r2SCAN run on Fe6Ga5 (space group C2/m), (20-1) surface finished: WF = 4.21 eV
r2SCAN run on Ni12Si (space group Im-3), (111) surface finished: WF = 4.68 eV
r2SCAN run on YZrRe3Os (space group R3m), (11-20) surface finished: WF = 3.82 eV
r2SCAN run on NaTh2S3 (space group P-3m1), (0001) surface finished: WF = 1.21 eV
r2SCAN run on Sc2Fe2RuAl (space group Cmcm), (100) surface finished: WF = 3.94 eV
r2SCAN run on MgZr2Cu2 (space group P4/mbm), (111) surface finished: WF = 3.78 eV
r2SCAN run on TaFeCo (space group Imma), (103) surface finished: WF = 4.45 eV
r2SCAN run on Nd5NiBi2 (space group Pbam), (201) surface finished: WF = 3.00 eV